First-principles data

PBEsol gives Ti$_2$PtNiSi$_2$ (titanium platinum nickel silicide) [Pmn2$_1$] ((010) biaxial strain, ε = +0.75%) a volume per atom of 13.8 Å3/atom. r2SCAN predicts that LuScCl$_6$ (lutetium scandium chloride) [R3] (remark: doubtful: it includes the strain energy of another functional's geometry) has a formation enthalpy of -2.51 eV/atom. PBE gives TiWGa6 [C2/m] a formation enthalpy of -0.15 eV/atom. WC predicts that Pd$_5$RuGe$_3$ (palladium ruthenium germanide) [Amm2] has a formation enthalpy of -0.41 eV/atom. LDA predicts that Ge$_3$Sn$_2$C$_3$ [P3m1] (2 GPa) has a density of states N(E) averaged over approximately E$_F$ ± 0.2 eV of 0.310 states/eV per atom. PBE0@PBE predicts that Ga2AlAs3 [Imm2] (+2% biaxial strain in the (001) plane, other dimensions held) has a calculated band-gap energy of 1.90 eV. PBE gives K4NaCl5 [I4/mmm] (at 4 GPa) a volume per atom of 26.1 Å3/atom. r2SCAN+rVV10 predicts that intermetallic NbAg [Pm$\bar{3}$m] has a density of states N(E) averaged over approximately E$_F$ ± 0.2 eV of 0.688 states/eV per atom, an average v$_F$ of 3.568 10⁵ m/s and a structural energy difference relative to the Cmmm form of 294.6 meV atom⁻¹.